Simulation summary

TaN(001)/m-HfO2(001)/TaN(001) stack, mean line of the regular Ta atoms inside the electrode in a stack; LAK ΔSCF on r2SCAN geometries (remark: one small model of the interface; the stack has a lower, rebuilt form); Fermi-referenced Ta 4f binding energy of the solid minus the vacuum-referenced value for TaF5 gas -11.87 eV